First-principles data

Pd2Te2SeS (space group P3m1), neutral Se-on-Pd antisite (next to 6 Te), 36-atom cell, from the pure elements / PET-MAD-S 1.6 (machine-learned potential) (remark: doubtful: it includes the strain energy of another functional's geometry) / ΔEf: 1.6 eV
orthorhombic MoWSe3Te (space group Imm2), neutral tungsten vacancy (V_W) (next to 2 Se and 4 Te), 24-atom cell, from the pure elements / PBE+D3(BJ) / ΔEf: 3.0 eV
monoclinic Rh3LiNa2O6 (space group C2/m), neutral sodium vacancy (V_Na), 36-atom cell, from the pure elements / MACE-MPA-0 (machine-learned potential) / ΔEf: 1.8 eV
Th2AlH4 (space group I4/mcm), neutral Al vacancy, 42-atom cell, from the pure elements / r2SCAN / ΔEf: 1.7 eV